First-principles data

| formula | system | theory | remark | result |
|---|---|---|---|---|
| SiHF$_2$* dissociation to SiF$_2$* + H* at the (321) surface of molybdenum | - | r2SCAN+rVV10//rev-vdW-DF2 | not checked against measurements | reaction energy for separately adsorbed reactants and products -0.28 eV |
| Cu2O(100) with 5.6 bridging OH per nm² (a model of copper's native oxide), carrying the product of O-H* + Ru(PhEt)(Et-chd) → O-Ru(PhEt)(Et-chd·H)* | reaction Ru(PhEt)(Et-chd·H)* + H2 → RuH(PhEt)* + Et-chd·H2, simulation cell cross-section 1.43 nm² | rev-vdW-DF2//r2SCAN+rVV10 | not checked against measurements; the gaseous product is hardly bound there; the path was followed in a higher electronic state | ΔE$_{rxn}$ (separated reactants → adsorbed products) 0.23 eV |